First-principles data

formula & symmetry & system & experimental value & functional & remark & result \\
\hline
layered hexagonal Al$_{0.75}$Sc$_{0.25}$N alloyed with In (12.5% of the cation sublattice), flat layers imposed & - & stress-free, one quasi-random Al30Sc12In6N48 cell & - & LDA & not checked against measurements & a-axis length 3.427 Å; c-axis lattice parameter 4.305 Å \\
ferroelectric orthorhombic (Pca2_1) Hf$_{0.5}$Zr$_{0.5}$O$_{2}$ with 3.12% uncompensated oxygen vacancies (per O site) & - & (001) film at 0% biaxial strain, one quasi-random Hf16Zr16O62 cell & - & LDA & not checked against measurements & a-axis length 5.195 Å; cell parameter b 4.998 Å; c-axis lattice parameter 4.992 Å \\
polar orthorhombic (Pca21) HfO$_{2}$ with Ti on 6.25% of the cation sites & - & (111) film at +3% biaxial strain, one quasi-random Hf30Ti2O64 cell & - & LDA & not checked against measurements & a-axis length 5.250 Å; cell parameter b 5.019 Å; c-axis lattice parameter 5.024 Å \\
polar orthorhombic (Pca21) HfO2 & - & (001) film at +3% biaxial strain & - & GGA-PBEsol & not checked against measurements & a-axis length 5.385 Å; cell parameter b 5.168 Å; c-axis lattice parameter 4.959 Å \\
wurtzite GaN with B on 4.17% of the cation sites & - & (0001) film at -2% biaxial strain, one quasi-random Ga46B2N48 cell & - & r²SCAN+rVV10 & not checked against measurements & a-axis length 3.088 Å; c-axis lattice parameter 5.184 Å \\
layered hexagonal GaN alloyed with Dy (25% of the cation sublattice), flat layers imposed & - & stress-free, one quasi-random Ga36Dy12N48 cell & - & r²SCAN+rVV10 & not checked against measurements & a-axis length 3.477 Å; c-axis lattice parameter 4.784 Å \\
ZB AlN containing 16.7% zinc and 8.33% tantalum (cation basis) & - & stress-free, one quasi-random Al36Zn8Ta4N48 cell & - & r²SCAN & not checked against measurements & a-axis length 4.449 Å \\
wurtzite-structure ZnO with 25% of its cation sites occupied by Ca & - & stress-free, one quasi-random Zn36Ca12O48 cell & - & r²SCAN & not checked against measurements & a-axis length 3.378 Å; c-axis lattice parameter 5.229 Å \\
polar Pca2₁ HfO$_{2}$ with cation-site Al and anion-site F fractions of 6.25% and 3.12% respectively & - & stress-free, one quasi-random Hf30Al2O62F2 cell & - & r²SCAN & not checked against measurements & a-axis length 5.259 Å; cell parameter b 5.010 Å; c-axis lattice parameter 5.049 Å \\
Pt2Sn3 & P63/mmc & - & a = 4.33, c = 12.96 Å (D5b) & r²SCAN & - & unit cell dimension a 4.370 Å; c-axis lattice parameter 13.059 Å \\
LaAlO$_{3}$ in its perovskite form & - & (001) film at -1% biaxial strain, space group I4/mcm, pseudocubic axes a ≤ b & - & LDA & not checked against measurements & unit-cell dimension a 3.711 Å; unit-cell edge length b 3.711 Å; c-axis lattice constant 3.788 Å; volume per f.u. 52.16 Å3; average M–X–M angle between connected octahedra 171.1 ° \\
ZnO:Se (wurtzite, 2.08% of anion sites substituted) & - & stress-free, Zn48O47Se cell & - & HSE06 & not checked against measurements & a-axis length 3.264 Å; c-axis lattice parameter 5.247 Å \\